{"compound": "Ga₂GeTe", "space_group": "I4̄2d", "system": "(101) face, a half-occupied layer of Ga termination above Te, from the bulk band edges", "method": "HSE06", "ionisation energy [eV]": 4.83}
{"compound": "LiCaSb", "space_group": "Pnma", "system": "(100) face, Ca termination above Li, from the bulk band edges", "method": "HSE06", "electron affinity (EA) [eV]": 0.90}
{"compound": "Ca3Bi2Te6", "space_group": "R-3m", "system": "(0001) surface, ending in Te over Bi", "method": "r2SCAN+rVV10", "cleavage energy [meV/Å^2]": 18.0, "direction-averaged surface stress (tensile positive) [N/m]": 0.1}
{"compound": "Gd₀.₃₇₅Y₀.₆₂₅VO₄", "space_group": "I4₁/amd", "system": "chemically disordered alloy", "method": "r²SCAN", "average magnitude of the local Gd spin moment (atomic spheres) [Bohr magnetons]": 6.87}
{"compound": "BaSr₄Au₂O₈", "space_group": "I4/mmm", "system": "Au_Ba, in the growth that favours it most", "method": "r2SCAN with HSE06 band edges", "remark": "further charges may be stable", "ΔE_f(q = +1) with the Fermi energy at the VBM [eV]": 1.13, "ΔE_f(q = 0) with the Fermi energy at the VBM [eV]": 2.49, "ΔE_f(q = -1) with the Fermi energy at the VBM [eV]": 3.95}
{"compound": "half-Heusler ScAuSn", "space_group": "F-43m", "system": "(311) surface, ending in half a plane of Au over Sn and, on the other side, ending in half a plane of Au over Sc", "method": "r²SCAN", "average surface energy [J m-2]": 1.52, "mean direction-averaged surface stress (tensile positive) [N/m]": 0.5}
{"compound": "Cu₂CdSnSe₂S₂", "space_group": "C2", "system": "Dy_Cd, in the growth that favours it most", "method": "r2SCAN with HSE06 band edges", "midgap formation energy [eV]": 1.11}
{"compound": "CaMn₄Al₈", "space_group": "I4/mmm", "system": "(101) face, Al termination above Mn₂Al₂", "method": "r²SCAN", "work function Φ [eV]": 4.23}
{"compound": "antifluorite Be₂C", "system": "(110) face, a half-occupied layer of Be₂C termination above Be₂C", "method": "r²SCAN", "γ_surf [J m-2]": 2.13}
{"compound": "Pt₃CuAg₂", "space_group": "P3̄m1", "system": "(101̄0) face, PtAg termination above PtCu", "method": "r²SCAN", "direction-averaged surface stress (tensile positive) [N/m]": 1.4}
{"compound": "SrGa12O19", "space_group": "P63/mmc", "method": "r²SCAN", "formation enthalpy [eV per atom]": -2.17}
{"compound": "LaBN₂", "space_group": "P1̄", "system": "(001) face, LaN termination above N", "method": "r²SCAN", "γ_surf [J m-2]": 1.47}
{"compound": "Zn3(AsO4)2", "space_group": "P21/c", "system": "(011) surface, ending in O (out of AsO) over Zn, O, As (out of AsO) and O, from the bulk band edges", "method": "HSE06", "ionisation energy [eV]": 9.03}
{"compound": "Hf₂(CN₂)N₂", "space_group": "P3̄m1", "system": "V_Hf, in equilibrium with the phases into which the crystal would decompose", "method": "r2SCAN with HSE06 band edges", "ΔE_f(q = +2) with the Fermi energy at the VBM [eV]": 2.60, "ΔE_f(q = +1) with the Fermi energy at the VBM [eV]": 4.35, "ΔE_f(q = 0) with the Fermi energy at the VBM [eV]": 6.70, "ΔE_f(q = -1) with the Fermi energy at the VBM [eV]": 8.08, "ΔE_f(q = -3) with the Fermi energy at the VBM [eV]": 10.82, "ΔE_f(q = -4) with the Fermi energy at the VBM [eV]": 12.53}
{"compound": "TiGeO₄", "space_group": "I4̄m2", "system": "(100) face, TiGeO₄ termination above TiGeO₄", "method": "r²SCAN", "γ_surf [J m-2]": 0.96}
{"compound": "Ti₂Rh₂SbAs", "space_group": "Pm", "system": "C_As, site 1a at 0.25 0 0.24", "method": "r2SCAN with HSE06 band edges", "remark": "further charges may be stable", "0–0 transition energy for electron capture starting from charge state 0 [eV]": 1.28, "E_rel (e⁻ capture at q = 0) [eV]": 0.38, "average vibrational quantum for electron capture by a centre of charge 0 [meV]": 22, "HR factor S, lower limit (e⁻ capture, charge state 0)": 17.7, "classical activation energy for non-radiative electron capture by a centre of charge 0 [eV]": 0.53, "free-to-bound emission peak (radiative electron capture, initial q = 0) [eV]": 0.90}
{"compound": "quartz-type GeO₂", "system": "V_Ge", "method": "HSE06", "remark": "v_Ge(-4) may not be converged; v_Ge can rearrange into a lower defect", "metastable (3−/4−) level relative to the valence band maximum [eV]": 4.19, "metastable (3−/4−) level's depth below the conduction band minimum [eV]": 1.27}
{"compound": "SrSn(PO₄)₂", "space_group": "C2/c", "system": "Snᵢ, in the growth that favours it most", "method": "r2SCAN with HSE06 band edges", "remark": "further charges may be stable", "midgap formation energy [eV]": 1.81}
{"compound": "ScSe₂", "space_group": "C2/m", "system": "O_Se, site 4i at 0.19 0 0.72, in the growth that favours it most", "method": "r2SCAN with HSE06 band edges", "ΔE_f(q = 0) with the Fermi energy at the VBM [eV]": 0.87, "ΔE_f(q = -2) with the Fermi energy at the VBM [eV]": 3.20}
{"compound": "tetragonal BiOCl", "space_group": "P4/nmm", "system": "O_Cl", "method": "r2SCAN+rVV10 with HSE06 band edges", "photoluminescence linewidth at 300 K for recombination of a conduction-band electron with the defect in charge state 0 [eV]": 0.67}
{"compound": "CaY₂O₄", "space_group": "Pnma", "system": "(101) face, O (out of YO) termination above O, Y (out of YO) and Ca", "method": "r²SCAN", "γ_surf [J m-2]": 1.16}
{"compound": "ordered Ga₀.₂₅Al₀.₇₅N", "space_group": "P4̄3m", "system": "Hᵢ", "method": "HSE06", "(+/−) level relative to the valence band maximum [eV]": 3.09, "(+/−) level's depth below the conduction band minimum [eV]": 1.54}
{"compound": "CaCN₂", "space_group": "Pnma", "system": "(100) face, N termination above Ca, from the bulk band edges", "method": "HSE06", "ionisation energy [eV]": 5.75}
{"compound": "LaSc₀.₂₅Pd₀.₇₅O₃", "space_group": "Pnma", "system": "chemically disordered alloy", "method": "r²SCAN", "avg. NN spacing (Sc–O) [Å]": 2.09, "avg. NN spacing (Pd–O) [Å]": 2.10}